Simulation summary

non-crystalline In–Ga–Zn oxide with [In]:[Ga]:[Zn] = 2:3:1, O atom (neighbours Ga at 1.86 Å (which has 4 O), Ga at 1.91 Å (3 O), In at 2.13 Å (5 O); 2.89 Å from the defect) at an O vacancy holding one H (charge 0; as H on metal; the missing O was bonded to 1 In, 2 Ga and 1 Zn; nearest metals Ga at 1.8 Å, Ga at 2.2 Å, In at 2.4 Å, Zn at 2.9 Å and Ga at 3.6 Å) by HSE06 on r2SCAN geometries (remark: not checked against measurements; a learned potential made the glass; it may ionize in a larger cell; this form is never the stable one in HSE06) -> isotropic component of the ¹⁷O hyperfine tensor -77.0 MHz, smallest-magnitude principal value of the ¹⁷O hyperfine tensor -65.0 MHz, intermediate-magnitude ¹⁷O A-tensor principal component -65.0 MHz, largest-magnitude ¹⁷O A-tensor principal component -101 MHz
amorphous InGaZnO4, O atom (neighbours Ga at 1.91 Å (which has 5 O), Zn at 2.01 Å (4 O), In at 2.18 Å (6 O); 2.69 Å from the defect) at an O vacancy with one H 2.7 Å away (charge 0; as H on metal; the missing O was bonded to 1 In, 1 Ga and 1 Zn; the metals nearest to the vacant site are In at 2.0 Å, Zn at 2.1 Å, Zn at 2.3 Å, Zn at 3.1 Å and In at 3.2 Å) by LAK on r2SCAN geometries (remark: not checked against measurements; a learned potential made the glass; the structure isn't a minimum in HSE06; it may ionize in a larger cell; this form is never the stable one in HSE06) -> isotropic component of the ¹⁷O hyperfine tensor -96.0 MHz, smallest-magnitude principal value of the ¹⁷O hyperfine tensor -87.0 MHz, intermediate-magnitude ¹⁷O A-tensor principal component -88.0 MHz, largest-magnitude ¹⁷O A-tensor principal component -111 MHz